First-principles data

## BAlN2 in P3m1, #156, (11-20) surface, film 7.1 angstroms in thickness
PBEsol results
ionization potential: 5.00 eV

## Al3P2As in P3m1, #156, (11-20) surface, film 7.8 angstroms in thickness
PBE+D3(BJ) results
ionization potential: 5.60 eV

## rock-salt AgCl, (001) surface, film 10.9 angstroms in thickness
PBEsol results
ionization potential: 5.44 eV
experiment: AgCl (Fm-3m): ionisation energy = 6 eV (photoemission threshold)

## Sc3In2GaN6 in C2/m, #12, (010) surface, film 9.6 angstroms in thickness
PBEsol results
ionization potential: 4.16 eV

## PbC2O4 in P-1, sheet, 1 layer
HSE06@PBE results
ionization potential: 6.96 eV

## CdAs2O6 in P-31m, (11-20) surface, 4.9 Å film
PBE results
ionization potential: 7.44 eV

## CdCl2 in R-3m, #166, 2D slab, 3-layer stack
r2SCAN results
ionization potential: 8.37 eV

## Zn3S2Se in Imm2, #44, (100) surface, film 9.6 angstroms in thickness
HSE06@PBE results
ionization potential: 6.66 eV